First-principles data

Crystal & Case & Functional & Remark & ΔBE(Co 2p3/2) vs. the substrate peak [eV] & Co 2p3/2 initial-state shift vs. the substrate line [eV] & Core-hole screening contribution to the Co 2p3/2 BE shift relative to the substrate signal [eV] \\
\hline
pristine cobalt (0001) substrate & surface Co atom (bonded to 9 Co, and to Hf of the adsorbate; 0.2 Å below the adsorbate-free surface's top heavy atom) beside intact adsorbed HfCl4, surface coverage 1.19 nm⁻² & r2SCAN ΔSCF on r2SCAN+rVV10 geometries & its lab check passed, but had no case like this; about the mean of a spin-split line & 0.09 & -0.12 & 0.21 \\